Simulation summary

formula  system  theory  remark  change in Griffith work of interfacial separation per solute atom (Rice-Wang, negative if embrittling), solute kept at the site where cleavage finds it [eV]
rhenium at the Σ5 (310)[001] symmetric tilt grain boundary in bcc molybdenum  0.78 nm² per solute atom  DFT-PBEsol  only its sign in r2SCAN was checked against measurements  0.21